Simulation summary

Within r2SCAN on HSE06 geometries, an Al-on-Ga substitution adjacent to a Cd-on-Ga substitution (Al_Ga–Cd_Ga) in wurtzite GaN (charge 0, spin 1/2, about Cs symmetry, nucleus: Cd with 4 N at 2.14 to 2.26 Å, part of the defect, 2.26 Å from the atom with the most spin) (remark: the isotropic part lacks core polarization) is found to have an A_iso(¹¹¹Cd) of 262 MHz and an axial part (A∥ − a_iso)/2 of the cadmium-111 hyperfine interaction of -33.9 MHz.